{"compound": "In2Al2P3As", "space_group": "R3m", "system": "+1.5% biaxial strain in the (0001) plane", "method": "GFN1-xTB (tight binding)", "E_strain [meV/atom]": 3.758, "half-trace of the in-plane stress tensor (compression negative) [GPa]": 1.655}
{"compound": "kawazulite (Bi2Te2Se)", "system": "+3% axial strain along [1-100] at fixed cross-section", "method": "DFT-LDA", "E_strain [meV/atom]": 7.095, "σ (uniaxial, tension positive) [GPa]": 2.361}
{"compound": "GeS2 (germanium(IV) sulfide)", "space_group": "P3_121, No. 152", "system": "biaxially strained by -0.75% in the (0001) plane", "method": "CHGNet 0.3.0 (machine-learned potential)", "E_strain [meV/atom]": 0.248, "half-trace of the in-plane stress tensor (compression negative) [GPa]": -0.211}
{"compound": "GaNbO4", "space_group": "I-4", "system": "+2% uniaxial strain along [110], other dimensions held", "method": "DFT-LDA", "E_strain [meV/atom]": 2.869, "σ (uniaxial, tension positive) [GPa]": 2.111}
{"compound": "AgCNS", "space_group": "Pnnm, No. 58", "system": "biaxially strained by +0.75% in the (001) plane", "method": "DFT (PBEsol)", "E_strain [meV/atom]": 0.170, "half-trace of the in-plane stress tensor (compression negative) [GPa]": 0.160}
{"compound": "Pb3SnS4", "space_group": "R-3m, No. 166", "system": "(0001) in-plane biaxial strain of +2.4%, no out-of-plane cell relaxation", "method": "SevenNet-0 (machine-learned potential)", "E_strain [meV/atom]": 10.01, "half-trace of the in-plane stress tensor (compression negative) [GPa]": 2.399}
{"compound": "3R-ScCuO2", "system": "biaxially strained by +1.5% in the (11-20) plane", "method": "vdW-DF3-opt1", "E_strain [meV/atom]": 5.329, "half-trace of the in-plane stress tensor (compression negative) [GPa]": 4.961}
{"compound": "BaTa2As2O11", "space_group": "R-3m, No. 166", "system": "(11-20) in-plane biaxial strain of +2.4%, no out-of-plane cell relaxation", "method": "r2SCAN meta-GGA", "E_strain [meV/atom]": 9.634, "half-trace of the in-plane stress tensor (compression negative) [GPa]": 3.893}